Calculated properties

| Crystal | Space group | Method | Result |
|---|---|---|---|
| ScTiNi4 | F-43m, No. 216 | r2SCAN | E_f -0.39 eV atom⁻¹ |
| Na2Tl2CoF6 | C2/m, No. 12 | r2SCAN+U | NN Co–F separation 2.06 Å; NN Na–F separation 2.30 Å; NN Tl–F separation 2.70 Å |
| Ti2MnCo5B2 | P4/mbm | r2SCAN | atomic volume 10.5 Å3/atom |
| Pd5PtAg4 | P4/mmm, No. 123 | r2SCAN | DOS(EF) 0.57 per eV per atom |